Calculated properties

Within r2SCAN+rVV10, an SnS-type monolayer of SnSiTe₂ (Si and Te above, Sn and Te below) (structure relaxed starting from a polar configuration) (remark: not checked against measurements; another form is lower than the polar one) is found to have an E_VBM − E_vac,above at k = 0.76·ΓX of -4.474 eV and a conduction band minimum relative to the vacuum above (at 0.12 of the way from Y to S) of -3.726 eV.

Within rev-vdW-DF2 with spin-orbit coupling, a monolayer of SnS₂ atop a polar Al₂Se₃ monolayer isostructural with α-In₂Se₃ (1×1/1×1 stacking, polar layer strained to match, polarization pointing toward SnS₂ on its tetrahedral side) (remark: not checked against measurements; rough, as the gap is nearly or fully closed) is found to have an absolute Γ-point VBM position (referenced to the vacuum above) of -5.395 eV, a proportion of the valence-band-edge state localised in layer 1 from the bottom of 100 %, a proportion of the valence-band-edge state localised in layer 2 from the bottom of 0.00 %, a conduction band minimum at M relative to the top vacuum level of -5.473 eV, a layer 1 character of the conduction-band minimum (bottom layer = 1) of 3 % and a layer 2 character of the conduction-band minimum (bottom layer = 1) of 97 %.